Compound	Space group	System	Method	Remark	Principal ¹⁷O hyperfine value (smallest in size) [MHz]	Principal ¹⁷O hyperfine value (middle in size) [MHz]	Principal ¹⁷O hyperfine value (largest in size) [MHz]	Core-polarization part of the isotropic ¹⁷O hyperfine coupling [MHz]
monoclinic hafnium dioxide	P21/c	substitutional Y on the Hf site next to substitutional Ti on the Hf site, charge 0, spin 1/2, about C1 symmetry, nucleus: O with 3 Hf at 2.05 to 2.13 Å, 2.72 Å from the atom with the most spin	HSE06 hybrid DFT	a lower, rearranged state exists	0.05	0.21	-13.6	3.62
monoclinic zirconium oxide	P21/c	substitutional Ag on the Zr site, charge 0, spin 1/2, about C1 symmetry, nucleus: O with 1 Ag at 1.98 Å and 2 Zr at 2.10 to 2.15 Å, 2.77 Å from the atom with the most spin	HSE06 hybrid DFT	a lower, rearranged state exists	-2.59	-2.81	-14.2	3.09